Simulation summary

Formula, Symmetry, System, expt., Theory, Result
hexagonal sodium copper sulfide (NaCuS), No. 187, -, -, DFT-HSE06, theoretical min. direct gap 1.51 eV
triclinic Pb(SCN)Cl, No. 2, "gap: HSE06, wavelength: 589, thickness: 500", -, "PBE with spin-orbit coupling, by independent particles and with the shift to HSE06's gap, at long wavelengths", long-wavelength refractive index (IPA + SOC) 2.28; long-wavelength birefringence in the independent-particle approximation with spin-orbit coupling 0.622
orthorhombic niobium oxynitride, No. 59, -, -, r²SCAN+D4, total magnetic moment per atom 0.0 μB per atom
hexagonal zirconium zinc antimonide (Zr₅ZnSb₃), No. 193, -, -, "r²SCAN, from the Fermi surface", ⟨ωp⟩ 2.46 eV
BaAu, Pm-3m, -, -, DFT-r2SCAN, formation energy from the elements -0.8 eV/atom
orthorhombic Ba-Pt-Au compound BaPtAu₂, No. 63, -, -, DFT-PBE, formation energy from the elements -0.4 eV/atom
Y2ZnGe2, P4/mbm, -, -, DFT-PBEsol, fully quasi-harmonic average linear thermal expansivity at 300 K using the PBEsol functional 16.4 ×10⁻⁶ K⁻¹; fraction of the positive thermal expansion canceled by negative-Grüneisen modes at 300 K (PBEsol) 0.0 %; mismatch between the PBEsol mean linear thermal expansion coefficient at 300 K and 21 × 10⁻⁶ K⁻¹ 6.1 ×10⁻⁶ K⁻¹
tetragonal HgZnGeS₄, No. 82, -, -, an optimally tuned hybrid (PBE-based), optimally tuned αSR 26.8 %; spread of the Wannier function used for tuning 2.01 Å²
cubic Tc-Os-Zn compound Tc₂OsZn, No. 225, -, -, DFT-r2SCAN, V/N 14 Å^3/atom
tetragonal Tl-In-Pb compound TlInPb₂, No. 123, -, -, PBEsol with the coupling to phonons, γ 9.83 mJ/(mol K²)
LiGe2N3, Cmc21, -, -, "r²SCAN+rVV10 with independent particles and HSE06's gap, where absorption reaches 1 per μm", E(α = 1 μm⁻¹) 4.45 eV
rhombohedral Tc-Rh compound TcRh₃, No. 166, -, -, "a learned potential, in random cells that it relaxed and DFT didn't", "ordering energy from a machine-learning potential, with cells relaxed by the potential rather than by DFT 2 meV atom⁻¹"
orthorhombic Na₂(BF₄)(BH₄), No. 38, -, -, DFT-HSE06, theoretical band gap 7.6 eV
rhombohedral thallium lead molybdenum oxide (Tl₂PbMo₂O₈), No. 166, -, -, DFT-r2SCAN, V/N 18 Å^3/atom
Cu2MnSn, Fm-3m, -, "ordered moment 4.1 μB (Heusler, for Mn), saturation moment per atom 1.03 μB (Heusler, 0 K)", DFT-r2SCAN, maximum atomic magnetic moment μ_max 3.98 Bohr magnetons; saturation magnetisation μ_0M_s 0.81 T; magnitude of the spin polarisation P at the Fermi energy 21 %; energy of the lowest non-ferromagnetic order relative to the ferromagnetic state 110 meV per magnetic atom
tetragonal aluminum titanium nitride (AlTi₄N₅), No. 129, -, -, DFT-r2SCAN, formation energy from the elements -1.8 eV/atom
cubic La-Ga compound La₃Ga, No. 221, -, -, r²SCANh, formation energy from the elements -0.3 eV/atom
LiMgN, F-43m, -, -, vdW-DF3-opt2, formation energy from the elements -0.8 eV/atom
rhombohedral cesium chromium fluoride (CsCrF₇), No. 146, -, -, r²SCAN+rVV10, crystallographic density Dx 3.93 g/cm3; energy relative to competing phases 91 meV atom⁻¹; cohesive energy of the solid 3.56 eV/atom
trigonal Rh-Cd-In compound Rh₃CdIn₂, No. 164, -, -, PBEsol with the coupling to phonons, γ 2.47 mJ/(mol K²)
orthorhombic sodium cyanate, No. 62, -, -, DFT-r2SCAN, crystallographic density Dx 1.97 g/cm3; cohesive energy of the solid 5.13 eV/atom
hexagonal yttrium nickel iodide (Y₂Ni₂I), No. 194, -, -, r²SCAN+rVV10, "current spin polarization P (majority minus minority) 15 %; rms Fermi velocity 2.21 10⁵ m/s; minimum plasma frequency over all directions 1.01 eV; electron mean free path–resistivity product λρ_0 27.4 10⁻¹⁶ Ω m²; product of bulk resistivity and mean free path along the most favourable axis 20.0 10⁻¹⁶ Ω m²; resistivity × electron MFP, worst axis 105.0 10⁻¹⁶ Ω m²"
rhombohedral zirconium monochloride, No. 166, -, -, r²SCAN+D4, theoretical band gap 0.0 eV
tetragonal yttrium oxybromide, No. 129, -, -, r²SCAN+rVV10, V/N 20 Å^3/atom